## monoclinic HgCu3O2 [P2]
hybrid DFT (HSE06) results
calculated minimum direct band gap: 0.676 eV